Simulation summary

formula; symmetry; case; method; surface formation energy [J m⁻²]
orthorhombic lanthanum nickel gallium silicide (La2NiGaSi2); #44; (010) slab, slab thickness = 4.2 Å; GGA-PBEsol; 1.4